r2SCAN predicts that Sn_Al at the (112)[1-10] symmetric tilt grain boundary in θ-CuAl2 (solute on the Al site 1.3 Å away from the interface plane, boundary area of 0.83 nm² per solute atom) (remark: not checked against measurements) has an energy change on moving the solute from a substitutional site in bulk CuAl2 to the segregation site of -0.14 eV.

r2SCAN gives cobalt substituting for aluminum at the coincidence interface between Al-terminated θ-CuAl2(001) and O-terminated α-quartz SiO2(0001) (on the most strongly compressed Al site, 1.08 nm²/solute, 3:5 matched surface cells, rotated 15°, SiO2 strained by 3.5%/-0.4%) (remark: not checked against measurements; an idealized interface, with no sites tried inside the SiO2; the partner has distorted; may depend strongly on the coverage) an energy change on moving the solute from a substitutional site in bulk CuAl2 to the segregation site of -0.82 eV.

rev-vdW-DF2 predicts that Mg substituting for Al at the coincidence interface of Al-terminated θ-CuAl2(001) with two sheets of graphene (one solute atom per 1.08 nm², matched at 3:20 surface cells, rotated by 15°, graphene strained by 3.5% and -0.4%) (remark: not checked against measurements; an idealized interface, with no sites tried inside the graphene) has a lowest segregation energy, referenced to a substitutional site in bulk CuAl2 (negative values favour segregation) of -0.35 eV.

r2SCAN gives Cu substituting for Al at the coincidence interface of Al-terminated θ-CuAl2(001) with N-terminated WC-type TaN(0001) (substituting on the most open Al site, one antisite atom per 1.08 nm², matched at 3:15 surface cells, rotated by 15°, TaN strained by 0.1% and -3.7%) (remark: not checked against measurements; an idealized interface, with no sites tried inside the TaN) an energy change on moving the solute from a substitutional site in bulk CuAl2 to the segregation site of -0.45 eV.